Calculated properties

a mean-field microkinetic model on rev-vdW-DF2 (worse than guessing on published processes) run on thermal ALD of tungsten on W(110) with WCl6 as the precursor and 1,3-cyclohexadiene as the co-reactant, doses: 10 Pa for 2 s then 100 Pa for 10 s, with 5 s purges, chd: 1,3-cyclohexadiene (remark: this model missed its lab check; no growth of W, with solid WCl3 favoured; that may be false, as this functional puts deposition too far uphill) finished: net W GPC at 200 °C = 0.00 atoms/nm²